First-principles data

HfNbF6 (space group Fm-3m)
functional: SCAN+rVV10
remark: doubtful: a missing or small moment may come from starting with too little spin, or none
formation energy: -3.2 eV/atom

Ti3Pt4 (space group I4/mmm)
functional: MACE-MPA-0 (machine-learned potential)
shear modulus (VRH average): 48.75 GPa
E_VRH: 133.2 GPa
elastic constant C11: 186.6 GPa
elastic constant C12: 168.9 GPa
elastic constant C13: 139.2 GPa
elastic constant C33: 226.5 GPa

TaWMo4 (space group Cmmm), (010)-plane biaxial strain: -1%
functional: EAM (force field)
average volume per atom: 16 Å3/atom

Cs2NaWF6 (space group Fm-3m)
functional: r2SCAN+D3(BJ)+SOC
theoretical energy gap: 0.0 eV

ScI3 (space group R-3), +3% biaxial strain in the (0001) plane, other dimensions held
functional: HSE06+D3
remark: without LO-TO splitting
maximum zone-center phonon frequency (no LO-TO splitting): 251 1/cm

ScNi4Ga (space group F-43m)
functional: N12
density of electronic states g(E) within roughly 0.2 eV on either side of the Fermi level: 0.695 states/eV per atom

CsBeAs (space group P-6m2)
functional: PBEsol
remark: doubtful
static k value: 11

HgGaF4 (space group P-1)
functional: HSE06+D3(BJ)
theoretical energy gap: 3.6 eV